{"compound": "ordered CaSn0.5Ge0.5F4", "space_group": "No. 99", "method": "r²SCAN+rVV10", "electron band mass [m₀]": 0.72}
{"compound": "ordered Mg0.2Zn0.8O", "space_group": "No. 160", "system": "(0001)-plane biaxial strain: +1%", "method": "PBEsol+D3(BJ)", "electron band mass [m₀]": 0.17}
{"compound": "Ag1 I4 La1", "space_group": "No. 26", "method": "SCAN", "electron band mass [m₀]": 1.05}
{"compound": "Ge1 In2 O7 Si1", "space_group": "No. 8", "method": "DFT-PBE", "electron band mass [m₀]": 0.30}
{"compound": "Hf2 O6 Sn1 Sr1", "space_group": "No. 38", "method": "DFT-r2SCAN", "remark": "doubtful", "electron band mass [m₀]": 1.01}
{"compound": "TiO2", "space_group": "P3121", "system": "+0.5% uniaxial strain along [0001]", "method": "GFN1-xTB (tight binding)", "electron band mass [m₀]": 2.04, "observed": "unstrained TiO2 (anatase, I41/amd): electron mass = 1 m_e (smallest effective mass, slightly oxygen-deficient)"}
{"compound": "ordered In0.4Al0.6As0.2Sb0.8", "space_group": "No. 44", "system": "using the Ga2Al3AsSb4 cell parameters", "method": "DFT-PBE", "electron band mass [m₀]": 0.10}
{"compound": "LiGaO2 (lithium gallate)", "space_group": "No. 92", "method": "mBJ", "electron band mass [m₀]": 0.52}